BEEF-vdW predicts that Ga5 Ir1 Zr1 (P4/mmm) has a near-Fermi-level density of states (DOS, window half-width ≈ 0.4 eV) of 0.394 states/eV per atom. r²SCAN-L gives the V_Mg⁰ defect in Ag1 Mg1 Pd1 Pt1 (Pmmm) (32-atom host supercell) a near-Fermi-level density of states (DOS, window half-width ≈ 0.4 eV) of 0.456 states/eV per atom. HSE06 predicts that the B_N defect (next to 4 Hf, 1 Mo and 1 Ti) in Hf2 Mo1 N2 Ti1 (Amm2) (sublattice concentration 1/8) has a near-Fermi-level density of states (DOS, window half-width ≈ 0.4 eV) of 0.346 states/eV per atom. MGGAC gives Ni substituting for Co in MnCo2Al (Fm-3m) (6.25% Ni) a near-Fermi-level density of states (DOS, window half-width ≈ 0.4 eV) of 0.620 states/eV per atom, a spin polarisation near the Fermi level of 25.97 %, a total magnetic moment per cell of 33.77 μ_B and a maximum spin magnetic moment on a single atom of 3.097 μ_B. AM05 gives FeCo4Ni8 (C2/m) a near-Fermi-level density of states (DOS, window half-width ≈ 0.4 eV) of 1.196 states/eV per atom, a spin polarisation near the Fermi level of -62.95 % and a maximum spin magnetic moment on a single atom of 2.592 μ_B. HSE06 gives the P_Ge defect (site 2 of 5) in C1 Ge7 (Pmm2) (doped with 7.14% phosphorus) a near-Fermi-level density of states (DOS, window half-width ≈ 0.4 eV) of 0.117 states/eV per atom. mBEEF gives Ca1 In3 Mg1 Sr3 (R3m) a near-Fermi-level density of states (DOS, window half-width ≈ 0.4 eV) of 0.570 states/eV per atom. r2SCAN gives Ga substituting for In (next to 6 Au and 4 Cu) in Au3CuIn2 (P4mm) (1 in 8) a near-Fermi-level density of states (DOS, window half-width ≈ 0.4 eV) of 0.316 states/eV per atom.